| formula | method | remark | formation energy (against CH4(g), H2O(g) and H2(g)) [eV] |
|---|---|---|---|
| Ru(0001) with adsorbed CH2C(O)CHCCHC | optB88-vdW//rev-vdW-DF2 | the same calculation in rev-vdW-DF2 missed its lab check | 5.29 |